First-principles data

Q: What does r²SCAN+D4 give for C8H9FN2O3 in P-1 (remark: doubtful)?
A: The directionally averaged hole effective mass (harmonic mean) is 2.850 m₀.

Task: estimate the HSE06+D3(BJ) result for Bi2Sb2O3 in R-3m, #166.
Answer: theoretical energy band gap 0.00 eV